Q: What does LDA give for rhombohedral Ta₂BeCo₃ (#166)?
A: The computed energy gap is 0.00 eV.

Q: What does PBEsol give for tetragonal Be₂CuAlTe₄ (#121)?
A: The static dielectric constant ε_0 is 10.1.

Task: estimate the SevenNet-l3i5 (machine-learned potential) result for LiLa2RuO6 (C2/m) (remark: not the ground state).
Answer: G_VRH 40.52 GPa, E_VRH 106.0 GPa, ν_H 0.308, longitudinal wave velocity of the polycrystalline aggregate 4.793 km s⁻¹, transverse sound velocity v_t of the polycrystalline aggregate 2.524 km s⁻¹ and Debye temperature (elastic) 361.3 K

Q: What does LDA give for cubic ScAuIn (#216)?
A: The volume per atom is 21.7 Å^3/atom.

Task: estimate the HSE06+D3(BJ) result for rhombohedral RaAl₂Br₆ (#146).
Answer: minimum optical phonon frequency ω_min at the Γ point (imaginary modes negative) 20.85 cm⁻¹

Q: What does PET-OMAD-S (machine-learned potential) give for chalcopyrite MgSnAs₂ (#122)?
A: The formation energy is -0.27 eV/atom.

Q: What does SCAN give for tetragonal Mn₂PtGe (#123) (-3.6% strain applied along the [100] axis)?
A: The mean density of states in a window of roughly ±0.2 eV centred on E_F is 0.543 states/eV per atom, the mean magnitude of the group velocity on the Fermi surface is 4.729 10⁵ m/s, the spin polarisation of the electronic states near the Fermi level is 3.83 % and the maximum atom-resolved spin moment is 3.889 Bohr magnetons.

Q: What does r2SCAN give for tetragonal SrMg₅N₂Sb₂ (#139)?
A: The average κ_L at 300 K is 3.903 W m-1 K-1, the lattice thermal conductivity perpendicular to the c axis at 300 K is 4.229 W m-1 K-1, the c-axis lattice thermal conductivity at 300 K is 3.251 W m-1 K-1 and the mean phonon thermal conductivity κ_ph at 300 K, excluding phonon-isotope scattering is 3.940 W m-1 K-1.

Q: What does LDA give for rhombohedral InAl₂BAs₄ (#160)?
A: The computed energy gap is 0.00 eV.

Q: What does PET-OMat-S (machine-learned potential) give for Y2Sc2Se3S (Pm) (-3% biaxial strain in the (001) plane)?
A: The volume per atom is 21.0 Å^3/atom.

Task: estimate the rigid-ion Morse (force field) result for orthorhombic BaCa₂O₃ (#71) (remark: without LO-TO splitting).
Answer: top zone-centre optical mode 564 cm⁻¹

Q: What does r2SCAN give for cubic TiOsIrAl (#216)?
A: The computed min. direct gap is 0.804 eV.

Task: estimate the HSE06 result for tetragonal Y₃Fe₂Zn (#123) (remark: doubtful).
Answer: minimum optical phonon frequency ω_min at the Γ point (imaginary modes negative) 77.63 cm⁻¹

Q: What does PBEsol give for rhombohedral GaAl₂BP₄ (#160) (remark: doubtful)?
A: The static dielectric constant ε_0 is 11.4.

Task: estimate the MS-B86bl result for tetragonal TaPd (#129) (-1.6% strain applied along the [100] axis).
Answer: mean density of states in a window of roughly ±0.2 eV centred on E_F 0.520 states/eV per atom, mean magnitude of the group velocity on the Fermi surface 4.676 10⁵ m/s, strain energy per atom 1.647 meV/atom and uniaxial tensile stress (negative in compression) -1.861 GPa

Q: What does r2SCAN give for Nb4Mo (I4/m) (+1% biaxial strain in the (001) plane)?
A: The mean density of states in a window of roughly ±0.2 eV centred on E_F is 1.079 states/eV per atom, the strain energy per atom is 2.443 meV/atom and the mean in-plane normal stress in the tension-positive convention is 2.593 GPa.

Task: estimate the MACE-MPA-0 (machine-learned potential) result for Zn2SnSiN4 (I-4) (-1% biaxial strain in the (001) plane).
Answer: strain energy per atom 1.439 meV/atom and mean in-plane normal stress in the tension-positive convention -1.891 GPa

Task: estimate the r2SCAN result for tetragonal Hg₂GeSiSb₄ (#82) (remark: without LO-TO splitting).
Answer: top zone-centre optical mode 317 cm⁻¹

Task: estimate the SevenNet-l3i5 (machine-learned potential) result for rhombohedral VGaF₆ (#148) (+0.75% isotropic strain within the (0001) plane).
Answer: volume per atom 13.1 Å^3/atom

Q: What does PBEsol give for ZrGe (Pnma)?
A: The mean density of states in a window of roughly ±0.2 eV centred on E_F is 0.239 states/eV per atom.

Q: What does LDA give for Ni3TeO6-type ScSbMn₂O₆ (remark: not the ground state; doubtful: it includes the strain energy of another functional's geometry)?
A: The formation energy is -2.11 eV/atom.

Task: estimate the HSE06 result for cubic Cs₂AgGaF₆ (#225).
Answer: computed energy gap 4.88 eV

Task: estimate the SevenNet-0 (machine-learned potential) result for rhombohedral NiAu₂In₄ (#166).
Answer: volume per atom 22.0 Å^3/atom

Task: estimate the PET-OMAD-S (machine-learned potential) result for GaSiCN (P3m1).
Answer: elastic stiffness constant C44 110.7 GPa, ν_H 0.224, Vickers hardness (empirical model) 20.34 GPa, longitudinal wave velocity of the polycrystalline aggregate 8.906 km s⁻¹, transverse sound velocity v_t of the polycrystalline aggregate 5.313 km s⁻¹ and Debye temperature (elastic) 792.7 K